Simulation summary

Bi3InSe6 (R-3m), R-3m order with 0% unlike pairs by GFN1-xTB (tight binding) (remark: doubtful: the cell's symmetry or starting geometry may have kept it from a lower structure) -> relative energy vs. R3m ordering 46.26 meV/atom
InGaS3 (P61), at 4.5 GPa by PBEsol (remark: doubtful: two programs disagree under PBEsol) -> hole effective mass (harmonic mean over directions) 1.142 mₑ